DFT results

compound & system & theory & remark & non-dissociative adsorption energy (negative if bound) [eV] \\
\hline
clean, unfunctionalized surface of amorphous HfO2 & HfCl4 adsorbed on a full inhibitor layer of aniline (bound by aniline → C6H6N* + H*; 1.7 per nm²), simulation cell cross-section 1.19 nm² & r2SCAN+rVV10 & not checked against measurements; one patch of a glass that a learned potential made & -2.36 \\
a-Al2O3 slab with 7.2 surface OH per nm² & bis(acetylacetonato)dioxomolybdenum adsorbed on a full inhibitor layer of acetic acid (bound by AcOH + OH* → C2H3O2* + H2O; 5.4 per nm²), less one molecule per cell,, simulation cell cross-section 1.11 nm² & ωB97M-V//r2SCAN+rVV10 & not checked against measurements; one patch of a glass that a learned potential made; the reference layer relaxed to a lower form; the slab has a lower form & -1.36 \\
Ru (0001), bare & bis(cyclopentadienyl)cobalt adsorbed on a full inhibitor layer of acetylacetone (enol) (bound by Hacac → C5H7O2* + ½ H2; 2.5 per nm²), less one molecule per cell,, simulation cell cross-section 1.57 nm² & optB88-vdW//r2SCAN+rVV10 & not checked against measurements & -1.26 \\
bare TiN(100) & H2 adsorbed on a full inhibitor layer of benzenethiol (bound by PhSH → C6H5S* + ½ H2; 2.8 per nm²), 1.78 nm² cell & RPBE//r2SCAN+rVV10 & r2SCAN+rVV10 missed its lab check on layers' densities and losses & 0.08 \\
bare W(110) & Mo(CO)6 adsorbed on a full inhibitor layer of trimethoxy(phenyl)silane (bound by SiPh(OMe)3 → SiC9H13O3* + ½ H2; 1.3 per nm²), less one molecule per cell,, 1.48 nm² cell & optB88-vdW//r2SCAN+rVV10 & not checked against measurements; the adsorbed molecule has taken so much charge that it has all but reacted & -4.31 \\
a-MoO3 with 4.1 OH/nm² (Mo native oxide model) & MoO2Cl2 adsorbed on a full inhibitor layer of pyridine (bound by pyridine → C5H4N* + H*; 2.0 per nm²), less one molecule per cell,, simulation cell cross-section 1.46 nm² & r2SCAN+rVV10 & not checked against measurements; a better pose may have been missed; its electronic state is in doubt; one patch of a glass that a learned potential made & -1.18 \\
amorphous SiO2 with 4.1 OH per nm² & bis(1-dimethylamino-2-propoxo)nickel adsorbed on a full inhibitor layer of (dimethylamino)trimethylsilane (bound by SiMe3(NMe2) + H* → SiC3H9* + C2H7N; 2.8 per nm²), less one molecule per cell,, 1.45 nm² cell & ωB97M-V//r2SCAN+rVV10 & not checked against measurements; one patch of a glass that a learned potential made; the slab has a lower form & -1.06 \\
Cu (111), bare & TiBr4 adsorbed on a full inhibitor layer of aniline (bound by aniline → C6H6N* + ½ H2; 5.4 per nm²), less one molecule per cell,, simulation cell cross-section 1.48 nm² & r2SCAN+rVV10 & not checked against measurements & -0.43 \\
Rh (111), bare & HfCl4 adsorbed on a full inhibitor layer of aniline (bound by aniline → C6H6N* + ½ H2; 3.0 per nm²), less one molecule per cell,, simulation cell cross-section 0.99 nm² & rev-vdW-DF2//r2SCAN+rVV10 & not checked against measurements; its electronic state is in doubt; r2SCAN+rVV10's magnetism here may be an artefact; the inhibitors move aside, over an unknown barrier & -1.55 \\
bare cubic TaN(100), distorted & pentakis(dimethylamido)tantalum adsorbed on a full inhibitor layer of aniline (bound by aniline → C6H6N* + ½ H2; 3.9 per nm²), less one molecule per cell,, 1.54 nm² cell & optB88-vdW//r2SCAN+rVV10 & not checked against measurements; its electronic state is in doubt; the ideal slab's distortion is peculiar to this cell & -1.29 \\
Co (0001), bare & MoO2Cl2 adsorbed on a full inhibitor layer of butylphosphonic acid (bound by BuPO3H2 → PC4H10O3* + ½ H2; 5.4 per nm²), simulation cell cross-section 1.47 nm² & r2SCAN+rVV10 & not checked against measurements & -0.42 \\
hydroxylated monoclinic ZrO2(-111) (4.5 bridging OH per nm²) bearing the product of O-H* + MoOF4 → O-MoOF3* + HF & H2 adsorbed, simulation cell cross-section 1.33 nm² & ωB97M-V//r2SCAN+rVV10 & not checked against measurements; includes a rearrangement of the surface & -0.11 \\
Ir (111), bare & tetrakis(dimethylamido)hafnium adsorbed on a full inhibitor layer of aniline (bound by aniline → aniline*; 1.3 per nm²), less one molecule per cell,, simulation cell cross-section 1.59 nm² & optB88-vdW//r2SCAN+rVV10 & not checked against measurements & -2.50 \\
clean TiSi2(001) with the C54 structure & H2O adsorbed on a full inhibitor layer of butylphosphonic acid (bound by BuPO3H2 → PC4H10O3* + H*; 3.8 per nm²), simulation cell cross-section 1.57 nm² & r2SCAN+rVV10 & this method missed its lab check on layers' densities and losses; includes a rearrangement of the surface; the slab has a lower form & -0.93 \\
amorphous Si3N4 with 4.3 NH2 and 4.3 NH per nm², carrying the product of N-H* + Ru(acac)2(CO)2 → N-Ru(acac)(CO)2* + Hacac & H2 adsorbed, 2.33 nm² cell & r2SCAN+rVV10 & not checked against measurements; one patch of a glass that a learned potential made; the precursor's own reaction is doubtful; the slab has a lower form & -0.47 \\
Mo (110), bare & MoO2Br2 adsorbed on a full inhibitor layer of butanethiol (bound by BuSH → C4H9S* + ½ H2; 5.9 per nm²), simulation cell cross-section 1.54 nm² & rev-vdW-DF2//r2SCAN+rVV10 & not checked against measurements; it binds more strongly between the inhibitors; the adsorbed precursor is ionized, so this holds only at about one per cell & -0.68 \\